Computed values

GGA-PBEsol gives Li3ScPd4 (space group Im-3m) a near-Fermi-level density of states (DOS, window half-width ≈ 0.4 eV) of 0.266 states/eV per atom, a G$_{Hill}$ of 41.85 GPa, an E$_{VRH}$ of 109.7 GPa, a highest phonon frequency at q = 0 for the cell used in the calculation of 432.0 1/cm, an alloy formation enthalpy from the Pm$\bar{3}$m parent compounds ScPd and LiPd of -62.23 meV per atom and a Poisson's ratio (Voigt–Reuss–Hill average) of 0.311.

GGA-PBEsol predicts that NaLiCdSnTe$_4$ (space group #82) has a B$_0$ of 23 GPa.

r²SCAN gives CdHg2Zn2S5 (space group I-4m2) a hole eff. mass (directional harmonic avg.) of 0.279 m_e.

SOGGA gives AgAsSe (space group #62) a formation energy per atom of 0.02 eV atom⁻¹.